Calculated properties

Formula  Symmetry  Case  Theory  Remark  Result
amorphous HfO2 network  -  reaction Hf-O + H2 → Hf-H + H-O of one molecule with one Hf-O bond, for one representative 2.2 Å Hf–O bond, attacked Hf coordinated by 8 O, leaving O by 3 Hf, at 103° and 144° to the breaking bond  r2SCAN on r2SCAN+rVV10 geometries  the same calculation in r2SCAN+rVV10 missed its lab check on reaction energies; a learned potential made the glass; other bonds change too; the search is unsure in glasses with a metal; the attacked bond doesn't fully break  reaction energy (from the free gas and the empty glass, negative if favourable) 2.18 eV
amorphous form of InGaZnO4  -  O atom (bonded to 1 In, 1 Ga and 2 Zn; 3.21 Å from the defect) at interstitial H (charge +1; as a hydroxyl; nearest metals Ga at 2.4 Å, Ga at 2.5 Å, Zn at 2.7 Å, Ga at 3.0 Å and Ga at 3.1 Å)  r2SCAN  not checked against measurements; a learned potential made the glass; without the cell's charged background, about 0.2 eV higher per unit of positive charge; with the core hole its sign may differ  initial-state O 1s binding-energy shift (relative to its element's mean in the defect-free film) -0.01 eV; initial-state O 1s binding-energy shift (relative to the same atom without the defect) -0.05 eV
the aqueous cleavage of the Mo-O bond of MoO2(OH)-OMoO2OH (a cluster model of MoO3) by HF  -  3 further explicit waters, etchant at 1 mol/L, a path on which the metal first binds the new group  LC-ωPBE-D3(BJ)/SMD//B3LYP-D4  this method missed its lab check; includes the metal's uptake of water; the metal may hold too few waters; forms with a further bridge, which can be much lower, were left out  Gibbs energy of the reactant complex relative to the separated reactants (25 °C) 20.2 kJ/mol; Gibbs energy of the first transition state relative to the separated reactants (Mo-F forms and H transfer, 25 °C) 28.2 kJ/mol; Gibbs energy of the intermediate relative to the separated reactants (with the bond whole and a new group other than water on the metal, 25 °C) -23.1 kJ/mol; Gibbs energy of the second transition state relative to the separated reactants (Mo-O breaks, 25 °C) 38.4 kJ/mol; Gibbs energy of the product complex relative to the separated reactants (25 °C) 19.6 kJ/mol
cubic Cu  Fm-3m, no. 225  interstitial-interstitial H–O complex, 108-site supercell, H–O distance 4.40 Å, no shared host neighbors, H coordinated by 6 Cu and O by 6 Cu  r2SCAN  not checked against measurements  binding energy (positive if they attract) 0.008 eV
amorphous hydrogenated silicon carbide (a-SiC:H) containing 42 at.% hydrogen (Si40C44H60 model)  -  one HCl molecule  r2SCAN on r2SCAN+rVV10 geometries  not checked against measurements; the glass is a bond-switching model; for the intact gas, which may also react with the glass; in some cells a lower path may be missing, or the gas reacts beyond the saddle  barrier to permeation (highest point of the easiest path through the glass, relative to the free gas, median over 5 cells) 2.44 eV; barrier to diffusion (highest point of the easiest path through the glass, relative to the lowest site, median over 5 cells) 2.16 eV
EtCOOH adsorbed on hydroxylated monoclinic ZrO2(-111), with 4.5 bridging OH per nm²  -  coverage 0.75 per nm², intact  RPBE-D3//r2SCAN+rVV10  not checked against measurements; at best metastable, as a reacted form is lower in r2SCAN+rVV10; a bond of the surface opens  adsorption energy (negative if bound) -1.24 eV
tetragonal rutile SnO2  -  H_i defect, charge +1, Cs symmetry, local vibrational mode: the highest of 3, mainly a stretch of O-H  r2SCAN  rough, as the stretch pulls hard on its neighbours  isotope shift of the harmonic wavenumber (D in place of the defect's H) -913.6 cm-1; harmonic H/D wavenumber ratio (D in place of the defect's H) 1.374; isotope shift of the harmonic wavenumber (¹⁸O in place of ¹⁶O at an O 0.99 Å from the defect's H) -11.0 cm-1
adsorbed Ir(CH2CHCH2)(CH2CCH2) on Ir(111)  -  -  rev-vdW-DF2  this method missed its lab check  formation energy (against Ir(s), CH4(g) and H2(g)) 4.86 eV
reaction AlH3(N(CH3)3)* → AlH2(N(CH3)3)* + H* on Mo(110) precovered with 5.3 Br per nm²  -  cell cross-section 1.12 nm^2  optB88-vdW//rev-vdW-DF2  the same calculation in rev-vdW-DF2 missed its lab check on clean surfaces' barriers; the layer rearranges into a higher form than its reference, and a lower one may exist  energy of the transition state relative to the gas-phase reactant -2.56 eV; energy of the transition state less that on the clean surface, both relative to the gas 0.77 eV
(111)-oriented TiN terminated by a full monolayer of NH instead of the next plane of nitrogen  -  aniline adsorbed, at a gas pressure of 10 Pa, in a 0.93 nm² simulation cell  transition-state theory on optB88-vdW//r2SCAN+rVV10  not checked against measurements  log10 of the equilibrium fractional coverage by the intact molecule, ignoring reactions (250 °C) -6.7
indium zinc oxide (amorphous, 1 In per 3 Zn)  -  O atom (bonded to 2 In and 2 Zn; 2.99 Å from the defect) at an O vacancy (charge +2; the missing O was bonded to 3 In and 1 Zn; nearest metals Zn at 1.7 Å, In at 2.6 Å, In at 2.7 Å, In at 2.8 Å and Zn at 3.2 Å)  r2SCAN  not checked against measurements; a learned potential made the glass; includes a lasting rearrangement of the glass; without the cell's charged background, about 0.2 eV higher per unit of positive charge; with the core hole its sign may differ  initial-state O 1s binding-energy shift (relative to its element's mean in the defect-free film) 0.17 eV; initial-state O 1s binding-energy shift (relative to the same atom without the defect) 0.24 eV
TiO2:Be,F (α-PbO2 structure, 1 Be_Ti and 2 F_O per cell of 16 f.u.)  -  lowest in energy of the arrangements tried, cell shape and volume relaxed  HSE06 on r2SCAN+rVV10 geometries  the same calculation in r2SCAN+rVV10 missed its lab check; the rutile cell is partly reconstructed; the rutile cell can't hold a distortion that may lower it; the α-PbO2-type cell is partly reconstructed; these methods wrongly put other TiO2 phases below rutile; the α-PbO2-type cell's phonons weren't tested  energy relative to the rutile phase 8.7 meV per formula unit
the reaction RuO(Cp)* → RuO* + (Cp)* on Ru(10-11)  -  -  harmonic transition-state theory on RPBE//rev-vdW-DF2  DFT didn't follow the whole path  log10 of the forward rate constant in s⁻¹ (200 °C) 3.7; log10 of the forward rate constant in s⁻¹ (300 °C) 5.2; log10 of the forward rate constant in s⁻¹ (400 °C) 6.4; log10 of the backward rate constant in s⁻¹ (300 °C, per site at unit coverages) 6.8
hexagonal GaN  -  F_i–P_N center, charge +1, atom: P with 1 F at 1.68 Å and 3 Ga at 2.20 to 2.22 Å, part of the defect  r2SCAN ΔSCF  such values missed their lab check, which had only other elements  core-level P 2p binding-energy shift (relative to P on Ga's site at charge +2) -3.73 eV; initial-state part of the P 2p shift (relative to P on Ga's site at charge +2) -3.41 eV; final-state (screening) part of the P 2p shift (relative to P on Ga's site at charge +2) -0.32 eV
2H-WS2  P63/mmc  Nb on W's site, 2H polytype, at the measured lattice, charge -1, atom: W with 6 S at 2.40 Å, 3.2 Å from the defect  PBEsol ΔSCF on r2SCAN geometries  such values missed their lab check, which had only other elements  core-level W 4f binding-energy shift (relative to the perfect crystal) -0.50 eV
ZnO (P63mc) with F on 2.08% of the O sites (8.8×10²⁰ cm⁻³)  -  periodic array of neutral dopants, at the undoped r2SCAN lattice, no spin-orbit coupling  LAK on r2SCAN geometries  not checked against measurements  dopant scattering potential for electrons (rms matrix element times cell volume, between states 0.60 Å⁻¹ apart and 1.05 eV from the band edge) 37 eV Å³
a stack of WSe2, MoSe2 and WSe2 (bottom to top) in AbA BaB AbA stacking  -  sites lettered from the bottom, anions in capitals, strained to a common lattice  r2SCAN+rVV10  not checked against measurements  share of the conduction band minimum on layer 2 from the bottom 100 %; share of the conduction band minimum on layer 3 from the bottom 0.00 %
amorphous Si3N4, surface groups: 4.3 NH2/nm² + 4.3 NH/nm²  -  Mo(CO)6 adsorbed on a full inhibitor layer of HCOOH (bound by HCOOH + NH2* → CHO2* + NH3; 4.3 per nm²), at a gas pressure of 10 Pa, in a 1.16 nm² simulation cell  transition-state theory on HSE06-D3(BJ)//r2SCAN+rVV10  not checked against measurements; one patch of a glass that a learned potential made; the slab has a lower form; with estimated vibrations  log10 of the equilibrium fractional coverage by the intact molecule, ignoring reactions (250 °C) -7.2
amorphous gallium zinc oxide (Ga:Zn = 1:1 in atomic ratio) with interstitial hydrogen  -  simulation cell of 162 atoms, sample ID 3  HISS + transition-state theory with r2SCAN prefactors  a learned potential made the glass; the activation energy is too high, to judge by measurements  log10 of the defect's diffusivity in cm²/s (charge +1, at 100 °C) -19.5; log10 of the defect's diffusivity in cm²/s (charge +1, at 200 °C) -15.4; log10 of the defect's diffusivity in cm²/s (charge +1, at 300 °C) -12.8; log10 of the defect's diffusivity in cm²/s (charge +1, at 400 °C) -10.9
α-cristobalite SiO2(101) with 4.9 single silanols per nm²  -  band of the umbrella of CH3 bonded to Si (mixed with the rock of CH3 bonded to N; 2 modes per cell) at the reacting site after the step O-H* + SiMe2(NMe2)2 → O-SiMe2(NMe2)* + HNMe2, 1.6 nm² cell  PBEsol  such values missed their lab check in r2SCAN+rVV10; the product may have lower forms  harmonic wavenumber (intensity-weighted mean) 1219 cm-1
silicon-rich hydrogenated amorphous silicon nitride (SiN:H) with 13% H (modelled as Si52N56H16)  -  reaction Si-Si + H2O → Si-OH + H-Si of one molecule with one Si-Si bond, at one 2.6 Å bond picked for a low transition state, with the attacked Si bonded to 2 N and 2 Si, and the leaving Si to 1 N and 3 Si at angles of 109°, 112° and 126° to the bond  PBE0-D3(BJ) on r2SCAN+rVV10 geometries  the glass is a bond-switching model  calculated gap of the cell at Γ (before the molecule comes) 4.08 eV; calculated gap of the cell at Γ (with the molecule beside it, before it reacts) 4.09 eV; calculated gap of the cell at Γ (at the transition state) 3.65 eV; calculated gap of the cell at Γ (in the product) 4.23 eV
gas-phase dissociation HfCpCl⁺ → HfCp⁺ + Cl  -  -  ωB97M-V//ωB97X-D3(BJ)  not checked against measurements; a ground state's spin is unsure; spin-contaminated  dissociation energy at 0 K 4.91 eV
amorphous Al2O3 on ZnO(11-20)  -  mean line of the regular Al atoms inside the amorphous Al2O3 in a stack  PBEsol ΔSCF on HSE06 geometries  one small model of the interface  core-level Al 2p binding energy (from the valence band maximum of ZnO, calibrated to one measured line) 73.34 eV
the gas-phase dissociation GeHMe3⁺ → GeMe3 + H⁺  -  -  ωB97M-V//ωB97X-D3(BJ)  not checked against measurements  dissociation energy at 0 K 7.79 eV